Computed values

| Crystal | System | Theory | Remark | Total binding energy with respect to 2 isolated F atoms (positive = stable), with the charge state held at 0 [eV] | Binding energy (positive if bound) relative to 2 free F atoms (Fermi level at the VBM of monoclinic HfO2) [eV] | Binding energy (positive if bound) relative to 2 free F atoms (Fermi level at mid-gap of monoclinic HfO2) [eV] | Binding energy (positive if bound) relative to 2 free F atoms (Fermi level at the CBM of monoclinic HfO2) [eV] |
|---|---|---|---|---|---|---|---|
| an O vacancy with added 2 F near the interface of monoclinic HfO2(001) on amorphous SiO2 | 0.5 Å into the monoclinic HfO2 from interface 2 | DFT-r2SCAN | one site in one model; includes a wider rearrangement of the stack; not checked against measurements | 12.96 | 7.88 | 12.47 | 12.76 |